When the (11-21) LaNiIn surface [P-62m, hexagonal] (NiIn termination above La) is calculated with DFT-r2SCAN, the workfunction is 3.68 eV.
When the (110) surface of B2 AuZn [Pm-3m] (ending in AuZn over AuZn) is calculated with DFT-r2SCAN, the workfunction is 4.84 eV.
When the (211) β-Y5Mg24 surface (Mg termination above 4 Mg) is calculated with DFT-r2SCAN, the workfunction is 3.54 eV.
We ran DFT-r2SCAN on the (100) Co20Al3B6 surface [Fm-3m, cubic] (half a plane of Al termination above B) and found that its workfunction is 4.60 eV.
We ran DFT-r2SCAN on the (0001) PuS surface [R-3m, rhombohedral] (half a plane of S termination above Pu) and found that its workfunction is 4.44 eV.
We ran DFT-r2SCAN on the (010) surface of Na2In [C2221] (ending in 2 Na over 2 In) and found that its workfunction is 2.48 eV.
We ran DFT-r2SCAN on the (110) CaF2-type PtGa2 surface (half a plane of PtGa2 termination above PtGa2) and found that its workfunction is 4.53 eV.
When the (111) surface of Ru2NbAl [Fm-3m] (ending in half a plane of Ru over Nb) is calculated with DFT-r2SCAN, the workfunction is 3.97 eV.
When the (021) SrNiRuO6 surface [C2, monoclinic] (2 O termination above Ru) is calculated with r2SCAN+U, the workfunction is 5.57 eV.
When the (0001) LaCrGe3 surface [P63/mmc, hexagonal] (Cr termination above LaGe3 and Cr) is calculated with DFT-r2SCAN, the workfunction is 3.90 eV.
When the (111) Cu3SiO4 surface [I-42m, tetragonal] (O termination above 2 Cu) is calculated with DFT-r2SCAN, the workfunction is 5.20 eV.
We ran DFT-r2SCAN on the (101) surface of La3Cu4P4O2 [I4/mmm] (ending in P over Cu and La) and found that its workfunction is 4.19 eV.